{"formula": "TaHfMoS6", "sg": "P3m1, trigonal", "xc": "rVV10", "elastic stiffness c33 [GPa]": 51.77, "elastic stiffness c44 [GPa]": 9.52, "VRH Poisson's ratio": 0.281}
{"formula": "Al5P4Sb", "sg": "R3m, rhombohedral", "xc": "GGA-PBEsol", "elastic stiffness c33 [GPa]": 151.6, "elastic stiffness c44 [GPa]": 34.20, "VRH Poisson's ratio": 0.288, "empirical-model Hv [GPa]": 5.675, "longitudinal sound velocity v_l (polycrystalline) [km s⁻¹]": 6.635, "transverse sound velocity v_t of the polycrystalline aggregate [km s⁻¹]": 3.618}
{"formula": "Ti2VC3", "sg": "P-3m1, trigonal", "xc": "HSE06", "elastic stiffness c33 [GPa]": 598.5, "elastic stiffness c44 [GPa]": 228.0, "VRH Poisson's ratio": 0.197, "longitudinal sound velocity v_l (polycrystalline) [km s⁻¹]": 10.64, "transverse sound velocity v_t of the polycrystalline aggregate [km s⁻¹]": 6.539, "Θ_D (elastic) [K]": 1015}
{"formula": "NbPt4", "sg": "I4/m, tetragonal", "xc": "HSE06", "elastic stiffness c33 [GPa]": 375.4, "elastic stiffness c44 [GPa]": 119.8, "VRH Poisson's ratio": 0.349, "longitudinal sound velocity v_l (polycrystalline) [km s⁻¹]": 4.586, "transverse sound velocity v_t of the polycrystalline aggregate [km s⁻¹]": 2.210, "Θ_D (elastic) [K]": 297.0}
{"formula": "GeSiS4", "sg": "I-4, tetragonal", "xc": "LDA", "elastic stiffness c33 [GPa]": 52.23, "elastic stiffness c44 [GPa]": 34.38, "VRH Poisson's ratio": 0.241, "longitudinal sound velocity v_l (polycrystalline) [km s⁻¹]": 4.154, "transverse sound velocity v_t of the polycrystalline aggregate [km s⁻¹]": 2.425, "Θ_D (elastic) [K]": 288.4}
{"formula": "Ti3Pt2Al", "sg": "P4/mmm, tetragonal", "xc": "GGA-PBEsol", "elastic stiffness c33 [GPa]": 266.1, "elastic stiffness c44 [GPa]": 121.4, "VRH Poisson's ratio": 0.281, "longitudinal sound velocity v_l (polycrystalline) [km s⁻¹]": 5.345, "transverse sound velocity v_t of the polycrystalline aggregate [km s⁻¹]": 2.951, "Θ_D (elastic) [K]": 394.8}
{"formula": "YScNi4Ga2", "sg": "P-6m2", "xc": "GGA-PBEsol", "elastic stiffness c33 [GPa]": 153.4, "elastic stiffness c44 [GPa]": 40.53, "VRH Poisson's ratio": 0.319, "longitudinal sound velocity v_l (polycrystalline) [km s⁻¹]": 5.051, "transverse sound velocity v_t of the polycrystalline aggregate [km s⁻¹]": 2.602, "Θ_D (elastic) [K]": 352.3}
{"formula": "YPd6Ga", "sg": "P4/mmm, tetragonal", "xc": "GGA-PBEsol", "elastic stiffness c33 [GPa]": 203.5, "elastic stiffness c44 [GPa]": 81.99, "VRH Poisson's ratio": 0.356, "longitudinal sound velocity v_l (polycrystalline) [km s⁻¹]": 4.678, "transverse sound velocity v_t of the polycrystalline aggregate [km s⁻¹]": 2.212, "Θ_D (elastic) [K]": 296.8}
{"formula": "Ti4MoRu3", "sg": "P4/mmm, tetragonal", "xc": "GGA-PBEsol", "elastic stiffness c33 [GPa]": 390.2, "elastic stiffness c44 [GPa]": 78.45, "VRH Poisson's ratio": 0.315, "longitudinal sound velocity v_l (polycrystalline) [km s⁻¹]": 6.365, "transverse sound velocity v_t of the polycrystalline aggregate [km s⁻¹]": 3.306, "Θ_D (elastic) [K]": 452.6}
{"formula": "Sr2Zn2OSe2F2", "sg": "I4/mmm, tetragonal", "xc": "GGA-PBEsol", "elastic stiffness c33 [GPa]": 74.93, "elastic stiffness c44 [GPa]": 31.34, "VRH Poisson's ratio": 0.307, "longitudinal sound velocity v_l (polycrystalline) [km s⁻¹]": 4.503, "transverse sound velocity v_t of the polycrystalline aggregate [km s⁻¹]": 2.376, "Θ_D (elastic) [K]": 307.6}
{"formula": "RbCd4P2As", "sg": "P4/mmm, tetragonal", "xc": "GGA-PBEsol", "elastic stiffness c33 [GPa]": 40.54, "elastic stiffness c44 [GPa]": 5.22, "VRH Poisson's ratio": 0.319}
{"formula": "V2Nb2MoWP6", "sg": "R3, rhombohedral", "xc": "GGA-PBEsol", "elastic stiffness c33 [GPa]": 436.5, "elastic stiffness c44 [GPa]": 198.4, "maximum phonon frequency at Γ (simulation cell) [cm⁻¹]": 446.0, "ΔH_mix relative to VNbMoP3 (R3) and VNbWP3 (R3) [meV atom⁻¹]": -0.349, "VRH Poisson's ratio": 0.239, "longitudinal sound velocity v_l (polycrystalline) [km s⁻¹]": 7.262}
{"formula": "RbCoSe2", "sg": "I-4m2, tetragonal", "xc": "GGA-PBEsol", "elastic stiffness c33 [GPa]": 45.09, "elastic stiffness c44 [GPa]": 23.91, "VRH Poisson's ratio": 0.261, "longitudinal sound velocity v_l (polycrystalline) [km s⁻¹]": 3.662, "transverse sound velocity v_t of the polycrystalline aggregate [km s⁻¹]": 2.083, "Θ_D (elastic) [K]": 237.9}
{"formula": "Zr4InSiC2", "sg": "P-6m2, hexagonal", "xc": "GGA-PBEsol", "elastic stiffness c33 [GPa]": 255.4, "elastic stiffness c44 [GPa]": 96.89, "VRH Poisson's ratio": 0.230, "longitudinal sound velocity v_l (polycrystalline) [km s⁻¹]": 6.392, "transverse sound velocity v_t of the polycrystalline aggregate [km s⁻¹]": 3.785, "Θ_D (elastic) [K]": 486.9}
{"formula": "AgBGeO4", "sg": "I-4, tetragonal", "xc": "GGA-PBEsol", "elastic stiffness c33 [GPa]": 152.5, "elastic stiffness c44 [GPa]": 35.88, "VRH Poisson's ratio": 0.359, "longitudinal sound velocity v_l (polycrystalline) [km s⁻¹]": 5.857, "transverse sound velocity v_t of the polycrystalline aggregate [km s⁻¹]": 2.749, "Θ_D (elastic) [K]": 404.2}
{"formula": "Sc2SeTe2", "sg": "R-3m, rhombohedral", "xc": "rVV10", "elastic stiffness c33 [GPa]": 49.95, "elastic stiffness c44 [GPa]": 14.17, "VRH Poisson's ratio": 0.243}